DFT results

BaTiS4 in C2/c / PET-MAD-S 1.6 (machine-learned potential) / lowest ω_opt(Γ) (< 0 if imaginary) 49.76 cm^-1
RbNiInCl6 in P312, no. 149 / GGA-PBEsol / lowest ω_opt(Γ) (< 0 if imaginary) 57.18 cm^-1
Ca2PbI6 in P-31m, no. 162 / LDA / lowest ω_opt(Γ) (< 0 if imaginary) 20.89 cm^-1
PtNiGa in C2/m / MACE-MPA-0 (machine-learned potential) / lowest ω_opt(Γ) (< 0 if imaginary) 73.56 cm^-1
PtNi2Cu5 in I4/mmm / EAM (force field) / lowest ω_opt(Γ) (< 0 if imaginary) 105.8 cm^-1
Co2ZnAl3 in P4/mmm / SevenNet-0 (machine-learned potential) (remark: doubtful: it relaxed to a cell whose proportions differ from the given one's by over 8%) / lowest ω_opt(Γ) (< 0 if imaginary) 45.92 cm^-1
Mg4TiPt5 in P4/mmm / GGA-PBEsol / lowest ω_opt(Γ) (< 0 if imaginary) 44.50 cm^-1
Sr2Pd2Ag in P4/mbm, no. 127 / SevenNet-l3i5 (machine-learned potential) / lowest ω_opt(Γ) (< 0 if imaginary) 38.57 cm^-1
Ta4WC5 in I4/mmm, no. 139 / MACE-MPA-0 (machine-learned potential) / lowest ω_opt(Γ) (< 0 if imaginary) 54.85 cm^-1
RbLuO2 in P6_3/mmc, no. 194 / GGA-PBEsol / lowest ω_opt(Γ) (< 0 if imaginary) 40.11 cm^-1 / average high-frequency dielectric constant 3.913 / long-wavelength index of refraction (isotropic average) 1.978 / Δn (n_e − n_o) -0.101
WSnS3Se in Imm2 / MACE-MPA-0 (machine-learned potential) / lowest ω_opt(Γ) (< 0 if imaginary) 40.49 cm^-1
Co3NiCu3 in R3m, no. 160 / EAM (force field) / lowest ω_opt(Γ) (< 0 if imaginary) 52.07 cm^-1